Calculations on nonstoichiometric perovskite SrTiO₃ missing 1 Sr and 1 O per 4-formula-unit supercell (lowest-energy config. found, stress = 0, SG P1, pseudocubic a ≤ b ≤ c, single domain, 0 K, const. strain) with r²SCAN+rVV10 with PBEsol's Born charges and ε∞ (remark: this method missed its lab check; functionals disagree over twofold along one direction; functionals disagree on whether it's polar; the cell is polar, so this may be a frozen ferroelectric's response; omits the quantum motion that keeps real SrTiO3 non-polar) yield a smallest principal static dielectric constant εs,min of 18.5, an intermediate principal component of the diagonalized static dielectric tensor of 36.7 and a highest principal value of the static permittivity tensor of 65.7.